First-principles data

1. Sc3IrGa3Sn2 (P-62m): r²SCAN mean Sc Bader volume 12.2 Å3, mean Ir Bader volume 24.9 Å3, mean Ga Bader volume 17.2 Å3, mean Sn Bader volume 31.3 Å3
2. Sr2PdCuP2 (P-6m2): r²SCAN mean Sr Bader volume 18.4 Å3, mean Pd Bader volume 22.5 Å3, mean Cu Bader volume 17.5 Å3, mean P Bader volume 25.8 Å3
3. C4H6O2N2 (P21/c): r²SCAN+rVV10 mean C Bader volume 6.3 Å3, mean H Bader volume 4.3 Å3, mean O Bader volume 16.6 Å3, mean N Bader volume 12.9 Å3
4. C<sub>14</sub>H<sub>10</sub>Cl<sub>2</sub>N<sub>2</sub>O (P-1): r²SCAN+rVV10 mean C Bader volume 10.0 Å3, mean H Bader volume 5.9 Å3, mean O Bader volume 18.2 Å3, mean N Bader volume 16.4 Å3, mean Cl Bader volume 30.4 Å3
5. intermetallic La<sub>12</sub>Ir<sub>6</sub>Sn (Im-3): r²SCAN mean La Bader volume 27.6 Å3, mean Ir Bader volume 29.4 Å3, mean Sn Bader volume 52.0 Å3
6. La2 O1 Te2 (Ibam): r²SCAN+rVV10 mean La Bader volume 21.7 Å3, mean O Bader volume 12.8 Å3, mean Te Bader volume 42.0 Å3
7. intermetallic MgPtBi (F-43m): r²SCAN mean Mg Bader volume 6.6 Å3, mean Pt Bader volume 31.8 Å3, mean Bi Bader volume 29.2 Å3
8. intermetallic Co<sub>3</sub>Sn<sub>4</sub> (R-3m): r²SCAN mean Co Bader volume 14.4 Å3, mean Sn Bader volume 21.4 Å3
9. Mn1 O4 Sb1 (Pbcn): r²SCAN+U mean Mn Bader volume 8.0 Å3, mean Sb Bader volume 8.9 Å3, mean O Bader volume 12.5 Å3
10. Nb<sub>2</sub>RhSe<sub>6</sub> (niobium rhodium selenide) (C2/m): r²SCAN+rVV10 mean Rh Bader volume 18.2 Å3, mean Nb Bader volume 12.8 Å3, mean Se Bader volume 25.5 Å3
11. Mg1 O6 P2 (C2/c): r²SCAN mean Mg Bader volume 4.7 Å3, mean P Bader volume 2.8 Å3, mean O Bader volume 15.9 Å3
12. F2 O1 Si1 (P2<sub>1</sub>): r²SCAN+rVV10 mean Si Bader volume 2.7 Å3, mean O Bader volume 17.5 Å3, mean F Bader volume 16.3 Å3
13. Ba<sub>4</sub>Ni<sub>3</sub>C<sub>5</sub> (barium nickel carbide) (C2/m): r²SCAN mean Ba Bader volume 27.2 Å3, mean Ni Bader volume 18.6 Å3, mean C Bader volume 15.2 Å3
14. V4MoSn (Cmmm): r²SCAN mean V Bader volume 12.4 Å3, mean Mo Bader volume 19.4 Å3, mean Sn Bader volume 20.6 Å3
15. La<sub>5</sub>Sn<sub>2</sub>Sb (lanthanum tin antimonide) (I4/mcm): r²SCAN mean La Bader volume 28.8 Å3, mean Sn Bader volume 39.0 Å3, mean Sb Bader volume 45.8 Å3
16. CsKTlSb (cesium potassium thallium antimonide) (Amm2): r²SCAN+rVV10 mean Cs Bader volume 44.2 Å3, mean K Bader volume 26.9 Å3, mean Tl Bader volume 46.1 Å3, mean Sb Bader volume 58.3 Å3
17. Cl2 Se2 Th1 (C2/m): r²SCAN+rVV10 mean Th Bader volume 20.1 Å3, mean Se Bader volume 32.5 Å3, mean Cl Bader volume 30.2 Å3
18. intermetallic TiV<sub>3</sub>Mo<sub>3</sub> (P-1): r²SCAN mean Ti Bader volume 10.4 Å3, mean V Bader volume 12.4 Å3, mean Mo Bader volume 18.4 Å3
19. Au8ZnGe2 (C2/m): r²SCAN mean Au Bader volume 20.4 Å3, mean Zn Bader volume 12.0 Å3, mean Ge Bader volume 15.6 Å3
20. ordered ScGa<sub>0.5</sub>Al<sub>1.5</sub> (Pmm2): r²SCAN mean Sc Bader volume 12.2 Å3, mean Ga Bader volume 26.2 Å3, mean Al Bader volume 19.1 Å3
21. C<sub>4</sub>H<sub>32</sub>Ca<sub>3</sub>O<sub>26</sub>P<sub>2</sub> (P-1): r²SCAN+rVV10 mean Ca Bader volume 11.8 Å3, mean H Bader volume 2.0 Å3, mean C Bader volume 6.3 Å3, mean P Bader volume 3.5 Å3, mean O Bader volume 17.0 Å3
22. Tl<sub>2</sub>BaThSe<sub>4</sub> (thallium barium thorium selenide) (P2/m): r²SCAN+rVV10 mean Tl Bader volume 33.2 Å3, mean Ba Bader volume 27.2 Å3, mean Th Bader volume 22.8 Å3, mean Se Bader volume 36.8 Å3
23. Bi1 O8 Se2 Tl1 (R-3): r²SCAN mean Tl Bader volume 29.5 Å3, mean Bi Bader volume 17.9 Å3, mean Se Bader volume 8.5 Å3, mean O Bader volume 16.8 Å3
24. intermetallic Sr<sub>6</sub>CuAg<sub>2</sub> (C2/m): r²SCAN mean Sr Bader volume 32.2 Å3, mean Cu Bader volume 48.2 Å3, mean Ag Bader volume 56.9 Å3